- amorphous InGaZnO4 with 6.9×10¹⁴ OH/cm², reaction O-H* + Ru(PhEt)(Et-chd) → O-Ru(PhEt)(Et-chd·H)* (Ru(PhEt)(Et-chd) = (1-ethyl-1,4-cyclohexadiene)(ethylbenzene)ruthenium), 1.16 nm² cell, gas at 10 Pa: transition-state theory on HSE06-D3(BJ)//r2SCAN+rVV10 (remark: r2SCAN+rVV10 missed its lab check on sticking probabilities; a lower path may exist; crowded by its periodic images; one patch of a glass that a learned potential made; the slab has a lower form) activation energy for reaction out of the adsorbed state from the Arrhenius equation at 250 °C 1.25 eV, base-10 logarithm of the unimolecular rate constant from the adsorbed state in s⁻¹ at 250 °C -0.2, log kb (base 10, backward reaction, s⁻¹) at 250 °C 6.2, log10(forward TOF / s⁻¹) at 250 °C, without the back reaction -2.7
- bare W(110), reaction MoCl5 → MoCl4* + Cl* at a full inhibitor layer of octylphosphonic acid (bound by OctPO3H2 → PC8H18O3* + ½ H2; 5.4 per nm²), less one molecule per cell,, 1.48 nm² cell, gas at 10 Pa: transition-state theory on optB88-vdW//r2SCAN+rVV10 (remark: not checked against measurements; an inhibitor lifts off the surface, over an unknown barrier; from a constrained structure, not a true saddle; includes a rearrangement of the surface; other bonds change too; the adsorbed precursor is ionized, so this holds only at about one per cell; the inhibitors move aside, over an unknown barrier; the reference layer relaxed to a lower form; the top may be a constrained point on the way into the layer; the top may be too high; with estimated vibrations) activation energy for reaction out of the adsorbed state from the Arrhenius equation at 400 °C 1.49 eV, base-10 logarithm of the unimolecular rate constant from the adsorbed state in s⁻¹ at 400 °C 0.6
- clean TiN(100), reaction [C4H9S]* + Y(MeCp)3 → MeCp* + [C4H9S]Y(MeCp)2 (Y(MeCp)3 = tris(methylcyclopentadienyl)yttrium) at a full inhibitor layer of butanethiol (bound by BuSH → C4H9S* + ½ H2; 5.6 per nm²), 1.78 nm² cell, gas at 10 Pa: transition-state theory on optB88-vdW//r2SCAN+rVV10 (remark: not checked against measurements; an inhibitor lifts off the surface, over an unknown barrier; from a constrained structure, not a true saddle; its electronic state is in doubt; the reference layer relaxed to a lower form; with estimated vibrations) activation energy for reaction out of the adsorbed state from the Arrhenius equation at 250 °C 4.99 eV, base-10 logarithm of the unimolecular rate constant from the adsorbed state in s⁻¹ at 250 °C -34.7
- amorphous Ta2O5 with 4.7×10¹⁴ OH/cm², reaction C2H5O* + H2O → EtOH + OH* at a full inhibitor layer of ethanol (bound by EtOH + OH* → C2H5O* + H2O; 4.7 per nm²), 1.27 nm² cell, gas at 10 Pa: transition-state theory on ωB97M-V//r2SCAN+rVV10 (remark: r2SCAN+rVV10 missed its lab check on layers' densities and losses; one patch of a glass that a learned potential made; the slab has a lower form) activation energy for reaction out of the adsorbed state from the Arrhenius equation at 250 °C 0.62 eV, base-10 logarithm of the unimolecular rate constant from the adsorbed state in s⁻¹ at 250 °C 6.6, log kb (base 10, backward reaction, s⁻¹) at 250 °C 9.9, Ea for desorption of the gaseous product (Arrhenius, 250 °C) 0.60 eV, log10 k_des (k_des in s⁻¹) for the gaseous product at 250 °C 11.9, log10 of the reactive sticking probability at 250 °C -4.5
- amorphous MoO3 with an OH density of 4.1 nm⁻², as a model of native Mo oxide, reaction O-H* + MoCl5 → O-MoCl4* + HCl at a full inhibitor layer of (dimethylamino)trimethylsilane (bound by SiMe3(NMe2) + H* → SiC3H9* + C2H7N; 2.7 per nm²), less one molecule per cell,, 1.46 nm² cell, gas at 10 Pa: transition-state theory on rev-vdW-DF2//r2SCAN+rVV10 (remark: not checked against measurements; from a constrained structure, not a true saddle; one patch of a glass that a learned potential made; the products lie above the transition state; with estimated vibrations) activation energy for reaction out of the adsorbed state from the Arrhenius equation at 400 °C 0.64 eV, base-10 logarithm of the unimolecular rate constant from the adsorbed state in s⁻¹ at 400 °C 8.4, log10 of the reactive sticking probability at 400 °C -2.4
- clean Ir(111), reaction MoO2Cl2 → MoO2Cl* + Cl* at a full inhibitor layer of aniline (bound by aniline → aniline*; 1.3 per nm²), less one molecule per cell,, 1.59 nm² cell, gas at 10 Pa: transition-state theory on rev-vdW-DF2//r2SCAN+rVV10 (remark: not checked against measurements; an unconfirmed saddle; with estimated vibrations) activation energy for reaction out of the adsorbed state from the Arrhenius equation at 400 °C 0.54 eV, base-10 logarithm of the unimolecular rate constant from the adsorbed state in s⁻¹ at 400 °C 9.2, log kb (base 10, backward reaction, s⁻¹) at 400 °C 7.5, log10(forward TOF / s⁻¹) at 400 °C, without the back reaction 4.2
- bare Cu(111), reaction Ru(EtCp)2 → C14H17Ru* + H* (by C-H scission; Ru(EtCp)2 = bis(ethylcyclopentadienyl)ruthenium) at a full inhibitor layer of 1,2,4-triazole (bound by triazole → C2H2N3* + ½ H2; 5.4 per nm²), 1.48 nm² cell, gas at 10 Pa: transition-state theory on r2SCAN+rVV10 (remark: not checked against measurements; a lower path may exist; the inhibitors move aside, over an unknown barrier; with estimated vibrations) activation energy for reaction out of the adsorbed state from the Arrhenius equation at 250 °C 1.73 eV, log₁₀ of the Arrhenius prefactor for the surface reaction starting from the adsorbed state, in s⁻¹, at 250 °C 13.9, base-10 logarithm of the unimolecular rate constant from the adsorbed state in s⁻¹ at 250 °C -2.8, log kb (base 10, backward reaction, s⁻¹) at 250 °C 4.8, log10 of the reactive sticking probability at 250 °C -14.8
- wurtzite CoO(0001) with 5.7 bridging OH per nm² (a model of cobalt's native oxide), carrying the product of O-H* + Mo(NMe2)4 → O-Mo(NMe2)3* + HNMe2, reaction Mo(NMe2)3* + H2 → MoH(NMe2)2* + HNMe2, 1.40 nm² cell, gas at 10 Pa: transition-state theory on rev-vdW-DF2//r2SCAN+rVV10 (remark: not checked against measurements; a higher saddle may lie on the way; the precursor's own reaction is doubtful; the reference surface relaxed to a lower form; this method nearly closes the oxide's gap) activation energy for reaction out of the adsorbed state from the Arrhenius equation at 250 °C 0.54 eV, base-10 logarithm of the unimolecular rate constant from the adsorbed state in s⁻¹ at 250 °C 6.0, log10 of the reactive sticking probability at 250 °C -7.4
- clean Ru(0001), reaction Hf(NMe2)4 → C8H23HfN4* + H* (by C-H scission; Hf(NMe2)4 = tetrakis(dimethylamido)hafnium) at a full inhibitor layer of benzenethiol (bound by PhSH → C6H5S* + ½ H2; 1.9 per nm²), 1.57 nm² cell, gas at 10 Pa: transition-state theory on rev-vdW-DF2//r2SCAN+rVV10 (remark: not checked against measurements; the inhibitors move aside, over an unknown barrier; with estimated vibrations) activation energy for reaction out of the adsorbed state from the Arrhenius equation at 250 °C 0.55 eV, base-10 logarithm of the unimolecular rate constant from the adsorbed state in s⁻¹ at 250 °C 3.3, log kb (base 10, backward reaction, s⁻¹) at 250 °C 10.3, log10 of the reactive sticking probability at 250 °C -9.9
- amorphous HfO2 with 6.7 OH per nm², reaction HfCl4 → HfCl3* + Cl* at a full inhibitor layer of butanoic acid (bound by nPrCOOH + OH* → C4H7O2* + H2O; 5.0 per nm²), 1.19 nm² cell, gas at 10 Pa: transition-state theory on r2SCAN+rVV10 (remark: not checked against measurements; from a constrained structure, not a true saddle; one patch of a glass that a learned potential made; the inhibitors move aside, over an unknown barrier; the top may be a constrained point on the way into the layer; the top of the way in, as none of the reaction's own was located; with estimated vibrations) activation energy for reaction out of the adsorbed state from the Arrhenius equation at 250 °C 1.04 eV, log₁₀ of the Arrhenius prefactor for the surface reaction starting from the adsorbed state, in s⁻¹, at 250 °C 11.4, base-10 logarithm of the unimolecular rate constant from the adsorbed state in s⁻¹ at 250 °C 1.3, log10(forward TOF / s⁻¹) at 250 °C, without the back reaction -7.7
- methylated a-SiO2 representing SiOCH, with surface densities of 2.8 nm⁻² for Si-CH3 and 1.4 nm⁻² for OH, reaction O-H* + Mn(iPr-amd)2 → O-Mn(iPr-amd)* + HiPr-amd (Mn(iPr-amd)2 = bis(N,N'-diisopropylacetamidinato)manganese) at a full inhibitor layer of (dimethylamino)trimethylsilane (bound by SiMe3(NMe2) + H* → SiC3H9* + C2H7N; 0.7 per nm²), 1.45 nm² cell, gas at 10 Pa: transition-state theory on ωB97M-V//r2SCAN+rVV10 (remark: not checked against measurements; from a constrained structure, not a true saddle; one patch of a glass that a learned potential made; the slab may have a lower form; with estimated vibrations) activation energy for reaction out of the adsorbed state from the Arrhenius equation at 250 °C 0.25 eV, base-10 logarithm of the unimolecular rate constant from the adsorbed state in s⁻¹ at 250 °C 6.9, log kb (base 10, backward reaction, s⁻¹) at 250 °C 2.3, log10(forward TOF / s⁻¹) at 250 °C, without the back reaction 0.9
- bare tetragonal W2N(001), of the β-Mo2N type, reaction Ru(EtCp)2 → C14H17Ru* + H* (by C-H scission, on the surface's metal atoms; Ru(EtCp)2 = bis(ethylcyclopentadienyl)ruthenium), 1.46 nm² cell, gas at 10 Pa: transition-state theory on rev-vdW-DF2//r2SCAN+rVV10 (remark: this method missed its lab check on sticking probabilities; crowded by its periodic images; its electronic state is in doubt; the adsorbed molecule has a nearly broken bond; the slab has a lower form) activation energy for reaction out of the adsorbed state from the Arrhenius equation at 250 °C 0.14 eV, base-10 logarithm of the unimolecular rate constant from the adsorbed state in s⁻¹ at 250 °C 11.9
- hydroxylated monoclinic ZrO2(-111), with 4.5 bridging OH per nm², reaction O-H* + Ru(EtCp)(dmpd) → O-Ru(EtCp)* + Hdmpd (Ru(EtCp)(dmpd) = (2,4-dimethylpentadienyl)(ethylcyclopentadienyl)ruthenium), 1.33 nm² cell, gas at 10 Pa: transition-state theory on rev-vdW-DF2//r2SCAN+rVV10 (remark: this method missed its lab check on sticking probabilities) activation energy for reaction out of the adsorbed state from the Arrhenius equation at 250 °C 1.37 eV, base-10 logarithm of the unimolecular rate constant from the adsorbed state in s⁻¹ at 250 °C 1.0, log kb (base 10, backward reaction, s⁻¹) at 250 °C 5.9, log10 of the reactive sticking probability at 250 °C -10.1
- bare C54-TiSi2(001), reaction C6H6N* + H2O → aniline + OH* at a full inhibitor layer of aniline (bound by aniline → C6H6N* + H*; 4.5 per nm²), 1.57 nm² cell, gas at 10 Pa: transition-state theory on r2SCAN+rVV10 (remark: this method missed its lab check on layers' densities and losses; a higher saddle may lie on the way; a lower path may exist; the saddle may be that of another motion; the slab has a lower form) activation energy for reaction out of the adsorbed state from the Arrhenius equation at 250 °C 0.95 eV, log₁₀ of the Arrhenius prefactor for the surface reaction starting from the adsorbed state, in s⁻¹, at 250 °C 12.6, base-10 logarithm of the unimolecular rate constant from the adsorbed state in s⁻¹ at 250 °C 3.5, log kb (base 10, backward reaction, s⁻¹) at 250 °C 4.9, log10 of the reactive sticking probability at 250 °C -6.0
- 2×1-reconstructed Si(100) with both atoms of each dimer terminated by one Cl apiece, reaction MoCl5 → MoCl4(Cl)* + Cl* (in which the surface's Si-Cl bond parts, with what it took from the surface in brackets), 1.18 nm² cell, gas at 10 Pa: transition-state theory on rev-vdW-DF2//r2SCAN+rVV10 (remark: this method missed its lab check on sticking probabilities) activation energy for reaction out of the adsorbed state from the Arrhenius equation at 250 °C 0.72 eV, base-10 logarithm of the unimolecular rate constant from the adsorbed state in s⁻¹ at 250 °C 4.1, log kb (base 10, backward reaction, s⁻¹) at 250 °C 4.7, log10(forward TOF / s⁻¹) at 250 °C, without the back reaction -5.9
- clean Mo(110), reaction Mo(CO)6 → Mo(CO)5* + CO* at a full inhibitor layer of (dimethylamino)trimethylsilane (bound by SiMe3(NMe2) → SiC5H14N* + ½ H2; 2.0 per nm²), 1.54 nm² cell, gas at 10 Pa: transition-state theory on r2SCAN+rVV10 (remark: not checked against measurements; from a constrained structure, not a true saddle; its electronic state is in doubt; the inhibitors move aside, over an unknown barrier; the rate leaves out the wait in a deeper state, so may be far too fast; the top may be a constrained point on the way into the layer; with estimated vibrations) activation energy for reaction out of the adsorbed state from the Arrhenius equation at 250 °C 0.44 eV, log₁₀ of the Arrhenius prefactor for the surface reaction starting from the adsorbed state, in s⁻¹, at 250 °C 9.4, base-10 logarithm of the unimolecular rate constant from the adsorbed state in s⁻¹ at 250 °C 5.1